| Crystal | System | Method | Remark | a-axis high-frequency permittivity ε∞ | ε∞ along b | Electronic (ion-clamped) permittivity along c |
|---|---|---|---|---|---|---|
| perovskite-structured BaZrO3 | (001) layer biaxially strained by -3%, I4/mcm space group, pseudocubic a axis no longer than b | DFT (LDA) | the same calculation in PBEsol on the r2SCAN+rVV10 structure missed its lab check | 4.95 | 4.95 | 5.02 |
| rutile TiO2 with 1 Be_Ti and 1 V_O per 8-f.u. cell | lowest-energy configuration found, relaxed to zero stress, space group P1, parent rutile axes with a ≤ b | DFT (LDA) | the same calculation in PBEsol on the r2SCAN+rVV10 structure missed its lab check | 6.00 | 5.99 | 6.81 |
| perovskite-structured SrSnO3 | (001) layer biaxially strained by -1%, P21/m space group, pseudocubic a axis no longer than b | PBEsol on r²SCAN+rVV10 geometries | this method missed its lab check | 4.38 | 4.37 | 4.42 |
| a (001) superlattice of rutile TiO2 and SiO2 | 1 and 1 cation planes in turn, stress-free, space group Cmmm, the ideal rutile cell's axes a ≤ b | DFT-PBEsol | the same calculation in PBEsol on the r2SCAN+rVV10 structure missed its lab check | 5.27 | 5.27 | 6.56 |
| perovskite-structured SrTiO3 | (001) film clamped to the lattice of SrIrO3, space group Ima2, pseudocubic axes a ≤ b | PBEsol on r²SCAN+rVV10 geometries | this method missed its lab check | 5.98 | 5.98 | 6.23 |
| rutile-structured TiO2 with Nd-for-Ti and F-for-O substitutions (1 and 1, respectively, per 8-f.u. supercell) | lowest-energy configuration found, relaxed to zero stress, space group P1, parent rutile axes with a ≤ b | PBEsol on r²SCAN+rVV10 geometries | this method missed its lab check; the rutile cell is partly reconstructed | 5.56 | 5.53 | 6.35 |
| perovskite SrZrO3 | (001) film at +2% biaxial strain, space group Pnma, pseudocubic axes a ≤ b | PBEsol on r²SCAN+rVV10 geometries | this method missed its lab check | 4.69 | 4.69 | 4.64 |
| rutile TiO2 | (110) film biaxially strained by 0%, space group P42/mnm, indexed on the ideal rutile cell with a ≤ b | PBEsol on r²SCAN+rVV10 geometries | this method missed its lab check | 7.40 | 7.40 | 8.85 |
| rutile TiO2 with 1 Ti replaced by Sn in a supercell of 16 formula units | stress-free, space group Fmmm, the ideal rutile cell's axes a ≤ b | DFT (LDA) | the same calculation in PBEsol on the r2SCAN+rVV10 structure missed its lab check | 7.13 | 7.13 | 8.46 |
| perovskite SrTiO3 | (001) film at -0.5% biaxial strain, space group I4/mcm, pseudocubic axes a ≤ b | DFT (LDA) | the same calculation in PBEsol on the r2SCAN+rVV10 structure missed its lab check | 6.33 | 6.33 | 6.36 |
| rutile TiO2 with 2 Gd_Ti and 1 V_O per 12-f.u. cell | lowest-energy configuration found, relaxed to zero stress, space group P1, parent rutile axes with a ≤ b | DFT-PBEsol | the same calculation in PBEsol on the r2SCAN+rVV10 structure missed its lab check; the rutile cell is partly reconstructed; the rutile cell can't hold a distortion that may lower it | 5.81 | 5.80 | 6.49 |
| perovskite-phase SrTiO3 with 2 gadolinium substituted for strontium and 1 strontium vacancy for every 8 formula units | lowest arrangement found, stress-free, space group Pmm2, pseudocubic axes a ≤ b ≤ c | PBEsol on r²SCAN+rVV10 geometries | this method missed its lab check | 6.11 | 6.12 | 5.26 |
| rutile TiO2 with 1 Al for Ti and 1 interstitial H in 8 formula units | lowest arrangement found, (110) film at +2% biaxial strain, space group P1, the ideal rutile cell's axes a ≤ b | DFT (LDA) | the same calculation in PBEsol on the r2SCAN+rVV10 structure missed its lab check | 6.38 | 6.43 | 7.43 |
| rutile-structured TiO2 with Ti-site co-substitution of 1 Al and 1 V per 8-f.u. supercell | lowest-energy configuration found, relaxed to zero stress, space group P1, parent rutile axes with a ≤ b | DFT-PBEsol | the same calculation in PBEsol on the r2SCAN+rVV10 structure missed its lab check | 6.45 | 6.55 | 7.63 |
| rutile TiO2 with 2 Al_Ti and 1 V_O per 16-f.u. cell | lowest-energy config. found, fully strained (101) epi film on SnO2, SG P1, ideal rutile a, b, c axes | DFT (LDA) | the same calculation in PBEsol on the r2SCAN+rVV10 structure missed its lab check; the rutile cell can't hold a distortion that may lower it; for one orientation of the dopants | 5.72 | 5.71 | 7.24 |
| rutile TiO2 with 2 Ti replaced by Zr in a supercell of 8 formula units | one special quasirandom structure, relaxed to zero stress, P1, a ≤ b in the ideal rutile setting | PBEsol on r²SCAN+rVV10 geometries | this method missed its lab check | 6.49 | 6.50 | 7.65 |